Within r²SCAN+rVV10, Sc2Se2Te (C2, #5) is found to have a bulk modulus B0 of 51 GPa.